Q: What does PBEsol give for Co$_2$PdPtNi$_2$ in P3m1 (2 + 2 superlattice)?
A: The density is 12.22 g/cm3, the mean distance to the closest neighbouring atom is 2.476 Å, the lattice parameter a is 2.607 Å, the c lattice constant is 24.77 Å, the average distance d$_{avg}$ from Pt to the 12 nearest atoms is 2.623 Å and the average distance d$_{avg}$ from Pd to the 12 nearest atoms is 2.613 Å.